Calculated properties

VIrRh2 (P4/mmm) by WC (remark: doubtful: it includes the strain energy of another functional's geometry) => ΔH_mix relative to VIr3 (Pm-3m) and VRh3 (Pm-3m) -5.758 meV/atom
VIr2Rh (P4/mmm) by DFT (LDA) (remark: doubtful: it includes the strain energy of another functional's geometry) => ΔH_mix relative to VIr3 (Pm-3m) and VRh3 (Pm-3m) -7.111 meV/atom